1. CF₂C(O)CHC(CF)O on the Al/Cu-terminated η2-CuAl(001) surface, with a the longest and b the shortest cell axis: rev-vdW-DF2 shortest bond from adsorbate O to surface Al 1.81 Å, shortest bond from adsorbate C to surface Al 2.05 Å, shortest bond from adsorbate F to surface Al 1.97 Å, longest O-C bond length within the adsorbate 1.35 Å, longest C-C bond length within the adsorbate 1.55 Å, longest C-F bond length within the adsorbate 1.55 Å